According to r2SCAN, W hopping between interstitial positions in cubic yttrium oxide [#206] (path: the lowest for long-range travel, charge +2) (remark: the supercell may bias an open shell's anisotropy; not checked against measurements) has a lowest eigenvalue of the saddle-point elastic dipole tensor relative to the orientation-averaged ground state (positive for lattice expansion) of -6.9 eV, an intermediate principal component of the activation elastic dipole, saddle point minus orientation-averaged ground state (positive if it expands the crystal) of 8.7 eV and a ΔP_max, largest principal elastic dipole of the transition state after subtracting the orientation-averaged ground-state dipole (positive for dilatation of the crystal) of 13.1 eV.
At the r2SCAN level, Mg migration by the interstitial mechanism in alpha-quartz GeO2 [P3121] (path: the lowest for long-range travel along one line, charge +2) (remark: a rival form or path lies close; not checked against measurements) shows a lowest eigenvalue of the saddle-point elastic dipole tensor relative to the orientation-averaged ground state (positive for lattice expansion) of -3.1 eV, an intermediate principal component of the activation elastic dipole, saddle point minus orientation-averaged ground state (positive if it expands the crystal) of -1.6 eV and a ΔP_max, largest principal elastic dipole of the transition state after subtracting the orientation-averaged ground-state dipole (positive for dilatation of the crystal) of 5.2 eV.
At the HSE06 level, Be hopping between interstitial positions in zinc-blende boron arsenide (path: the lowest for long-range travel, charge +2) (remark: not checked against measurements) shows a lowest eigenvalue of the saddle-point elastic dipole tensor relative to the orientation-averaged ground state (positive for lattice expansion) of 0.5 eV, an intermediate principal component of the activation elastic dipole, saddle point minus orientation-averaged ground state (positive if it expands the crystal) of 3.2 eV and a ΔP_max, largest principal elastic dipole of the transition state after subtracting the orientation-averaged ground-state dipole (positive for dilatation of the crystal) of 3.2 eV.
According to HSE06, Au hopping between interstitial positions in B1 magnesium oxide (path: the lowest for long-range travel, charge +1) (remark: not checked against measurements) has a lowest eigenvalue of the saddle-point elastic dipole tensor relative to the orientation-averaged ground state (positive for lattice expansion) of -2.9 eV, an intermediate principal component of the activation elastic dipole, saddle point minus orientation-averaged ground state (positive if it expands the crystal) of 0.7 eV and a ΔP_max, largest principal elastic dipole of the transition state after subtracting the orientation-averaged ground-state dipole (positive for dilatation of the crystal) of 3.0 eV.